DFT results

- Cl⁻-induced scission of the Al–O bond of Al(OH)2(H2O)-OSi(OH)3 (a model cluster for Al silicate) in water, microsolvated by 3 extra waters, 1 mol/L etchant, metal binds the entering ligand first: PBE0-D3(BJ)/SMD//B3LYP-D4 (remark: this method missed its lab check; includes the metal's uptake of water; the metal may hold too few waters; forms with a further bridge, which can be much lower, were left out) complexation free energy at 25 °C (reactant complex minus separated reactants) -29.2 kJ mol⁻¹, ΔG at 25 °C from the separated reactants to the first transition state (Al–Cl bond formation with hydrogen transfer) 24.9 kJ mol⁻¹, Gibbs energy with respect to the infinitely separated reactants of the intermediate with the bond intact and a new group other than water coordinated to the metal at 25 °C 15.6 kJ mol⁻¹, G_rel(TS2) at 25 °C (Al–O bond rupture, isolated reactants = 0) 32.2 kJ mol⁻¹, Gibbs free energy of the product complex relative to the separated reactants at 25 °C 2.0 kJ mol⁻¹
- the aqueous oxidation of the Ge-Ge bond of GeH(GeH3)(OH)-GeH3 (a cluster model of germanium) by peracetic acid, 3 further explicit waters, etchant at 1 mol/L, multistep oxidation: ωB97M-V/SMD//B3LYP-D4 (remark: this method missed its lab check) complexation free energy at 25 °C (reactant complex minus separated reactants) 12.4 kJ mol⁻¹, ΔG(separated reactants → TS1) for Ge-O formation with 2 H transfers at 25 °C 79.7 kJ mol⁻¹, G(first intermediate, adduct) − G(separated reactants) at 25 °C 79.2 kJ mol⁻¹, G_rel of intermediate 2 (adduct, 25 °C, reference: reactants at infinite separation) 19.3 kJ mol⁻¹, Gibbs free energy of the product complex relative to the separated reactants at 25 °C -358.7 kJ mol⁻¹
- HF-assisted hydrolysis of the Si–F bond in Si(OH)2F-F in aqueous solution, extra explicit waters: 3, etchant: 1 M, mechanism: associative: DLPNO-CCSD(T)/CBS//B3LYP-D4 plus ωB97M-V/SMD solvation (remark: this method missed its lab check) complexation free energy at 25 °C (reactant complex minus separated reactants) 18.0 kJ mol⁻¹, ΔG at 25 °C from the separated reactants to the first transition state (Si–O bond formation with hydrogen transfer) 37.4 kJ mol⁻¹, free energy of the adduct intermediate relative to the isolated reactants at 25 °C 31.3 kJ mol⁻¹, G(TS2) − ΣG(isolated reactants) for Si–F bond breaking with 4 H transfers at 25 °C 70.7 kJ mol⁻¹, Gibbs free energy of the product complex relative to the separated reactants at 25 °C 47.5 kJ mol⁻¹
- the aqueous cleavage of the Ge-H bond of Ge(SiH3)(OH)2-H (a cluster model of SiGe) by F⁻, 3 further explicit waters, etchant at 1 mol/L, associative path: PBE0-D3(BJ)/SMD//B3LYP-D4 (remark: this method missed its lab check) complexation free energy at 25 °C (reactant complex minus separated reactants) 21.5 kJ mol⁻¹, first transition-state free energy referenced to the reactants at infinite separation (germanium–fluorine bond formation, 25 °C) 45.8 kJ mol⁻¹, G(first intermediate, adduct) − G(separated reactants) at 25 °C 40.7 kJ mol⁻¹, Gibbs free energy of the second intermediate (bond cleaved, new group on the central atom) relative to the separated reactants at 25 °C 125.1 kJ mol⁻¹, Gibbs free energy of the product complex relative to the separated reactants at 25 °C 16.6 kJ mol⁻¹
- NH3-facilitated water attack on cluster-modeled InAs (In(OH)2(H2O)-AsH2) with In-As bond rupture in an aqueous medium, microsolvated by 3 extra waters, 1 mol/L etchant, metal binds the entering ligand first: ωB97M-V/SMD//B3LYP-D4 (remark: this method missed its lab check; includes the metal's uptake of water; the metal may hold too few waters) complexation free energy at 25 °C (reactant complex minus separated reactants) -7.4 kJ mol⁻¹, first transition-state free energy referenced to the reactants at infinite separation (indium–nitrogen bond formation, 25 °C) 9.1 kJ mol⁻¹, ΔG of the first intermediate (bond unbroken, new non-aqua ligand on the metal) vs. separated reactants at 25 °C -21.1 kJ mol⁻¹, free energy of the second transition state (3 hydrogen transfers) with respect to the isolated reactants at 25 °C 89.8 kJ mol⁻¹, Gibbs free energy of the second intermediate (bond intact, new non-water ligand on the metal) relative to the separated reactants at 25 °C 25.6 kJ mol⁻¹, free energy of the third transition state (In-N bond breaking) with respect to the isolated reactants at 25 °C 61.4 kJ mol⁻¹
- Si-Si bond oxidation in an aqueous medium with HO2⁻ as the oxidant (silicon represented by a SiH2(OH)-SiH2F cluster), with 3 extra water molecules treated explicitly, 1 mol L⁻¹ etchant, oxidation via a multistep mechanism: PBE0-D3(BJ)/SMD//B3LYP-D4 (remark: this method missed its lab check) complexation free energy at 25 °C (reactant complex minus separated reactants) -21.8 kJ mol⁻¹, ΔG(separated reactants → TS1) for Si-O formation with 2 H transfers at 25 °C -7.2 kJ mol⁻¹, free energy of the intermediate before bond cleavage with respect to the isolated reactants at 25 °C -36.1 kJ mol⁻¹, free energy of the second transition state (formation of the Si-O bond, cleavage of the Si-Si and O-O bonds and 3 hydrogen transfers) with respect to the isolated reactants at 25 °C -14.9 kJ mol⁻¹, Gibbs free energy of the product complex relative to the separated reactants at 25 °C -573.3 kJ mol⁻¹
- NH3-facilitated water attack on cluster-modeled SiO2 (Si(OSiH3)F2-OSiH3) with Si-O bond rupture in an aqueous medium, extra explicit waters: 3, etchant: 1 M, mechanism: associative: ωB97M-V/SMD//B3LYP-D4 (remark: this method missed its lab check) complexation free energy at 25 °C (reactant complex minus separated reactants) 29.1 kJ mol⁻¹, ΔG at 25 °C from the separated reactants to the first transition state (Si–O bond formation with hydrogen transfer) 39.5 kJ mol⁻¹, free energy of the adduct intermediate relative to the isolated reactants at 25 °C -16.0 kJ mol⁻¹, G_rel(TS2) at 25 °C (Si–O bond rupture, isolated reactants = 0) 42.9 kJ mol⁻¹, Gibbs free energy of the product complex relative to the separated reactants at 25 °C -10.1 kJ mol⁻¹
- the aqueous cleavage of the Ge-Si bond of GeH2(OH)-SiH3 (a cluster model of SiGe) by F⁻, 3 further explicit waters, etchant at 1 mol/L, associative path: LC-ωPBE-D3(BJ)/SMD//B3LYP-D4 (remark: this method missed its lab check) complexation free energy at 25 °C (reactant complex minus separated reactants) 31.3 kJ mol⁻¹, G(first intermediate, adduct) − G(separated reactants) at 25 °C 51.1 kJ mol⁻¹, Gibbs free energy of the second intermediate (bond cleaved, new group on the central atom) relative to the separated reactants at 25 °C 148.6 kJ mol⁻¹, ΔG(isolated reactants → IM3) at 25 °C (bond broken and new group on the center in IM3) 150.9 kJ mol⁻¹, TS4 Gibbs energy ΔG referenced to the separate reactants at 25 °C (transfer of hydrogen) 152.3 kJ mol⁻¹, Gibbs free energy of the product complex relative to the separated reactants at 25 °C 31.6 kJ mol⁻¹
- aqueous-phase scission of the silicon–oxygen bond in Si(OSiH3)F2-OSiH3 (a molecular model for SiO2) by HF, 1 further explicit water, etchant at 1 mol/L, associative path: LC-ωPBE-D3(BJ)/SMD//B3LYP-D4 (remark: this method missed its lab check) complexation free energy at 25 °C (reactant complex minus separated reactants) 26.5 kJ mol⁻¹, G(first intermediate, adduct) − G(separated reactants) at 25 °C 51.6 kJ mol⁻¹, free energy of the hydrogen-transfer transition state TS2 with respect to the isolated reactants at 25 °C 53.6 kJ mol⁻¹, G_rel of intermediate 2 (adduct, 25 °C, reference: reactants at infinite separation) 35.6 kJ mol⁻¹, free energy of the third transition state (Si-O bond breaking) with respect to the isolated reactants at 25 °C 43.7 kJ mol⁻¹, Gibbs free energy of the product complex relative to the separated reactants at 25 °C 37.0 kJ mol⁻¹
- the aqueous cleavage of the Si-Si bond of Si(OH)3-SiH3 (a cluster model of silicon) by water (helped by H3PO4), 3 further explicit waters, etchant at 1 mol/L, associative path: ωB97M-V/SMD//B3LYP-D4 (remark: this method missed its lab check) complexation free energy at 25 °C (reactant complex minus separated reactants) 28.1 kJ mol⁻¹, free energy of the adduct intermediate relative to the isolated reactants at 25 °C 80.5 kJ mol⁻¹, ΔG(25 °C) for separated reactants → TS2 (3 H transfers accompanying Si–Si cleavage) 100.8 kJ mol⁻¹, Gibbs free energy of the product complex relative to the separated reactants at 25 °C -88.0 kJ mol⁻¹
- the aqueous cleavage of the Si-N bond of Si(OSi(OH)3)(OH)2-NHSiH3 (a cluster model of nitride with silica on it) by water (helped by H3PO4), 3 further explicit waters, etchant at 1 mol/L, associative path: PBE0-D3(BJ)/SMD//B3LYP-D4 (remark: this method missed its lab check) complexation free energy at 25 °C (reactant complex minus separated reactants) 2.7 kJ mol⁻¹, first transition-state free energy referenced to the reactants at infinite separation (silicon–oxygen bond formation, 25 °C) 35.5 kJ mol⁻¹, free energy of the adduct intermediate relative to the isolated reactants at 25 °C 16.1 kJ mol⁻¹, free-energy change from the separated reactants to the second transition state (Si–N bond scission accompanied by hydrogen transfer) at 25 °C 32.2 kJ mol⁻¹, Gibbs free energy of the product complex relative to the separated reactants at 25 °C -50.3 kJ mol⁻¹
- the aqueous cleavage of the Hf-O bond of Hf(OH)3-OTi(OH)3 (a cluster model of doped or mixed HfO2) by HF, 3 further explicit waters, etchant at 1 mol/L, a path on which the metal first binds the new group: ωB97M-V/SMD//B3LYP-D4 (remark: this method missed its lab check; includes the metal's uptake of water; the metal may hold too few waters; forms with a further bridge, which can be much lower, were left out) complexation free energy at 25 °C (reactant complex minus separated reactants) -57.6 kJ mol⁻¹, first transition-state free energy referenced to the reactants at infinite separation (hafnium–fluorine bond formation, 25 °C) -26.5 kJ mol⁻¹, ΔG of the first intermediate (bond unbroken, new non-aqua ligand on the metal) vs. separated reactants at 25 °C -96.3 kJ mol⁻¹, free energy of the hydrogen-transfer transition state TS2 with respect to the isolated reactants at 25 °C -47.6 kJ mol⁻¹, Gibbs free energy of the second intermediate (bond intact, new non-water ligand on the metal) relative to the separated reactants at 25 °C -74.5 kJ mol⁻¹, free energy of the third transition state (Hf-O bond breaking) with respect to the isolated reactants at 25 °C -26.3 kJ mol⁻¹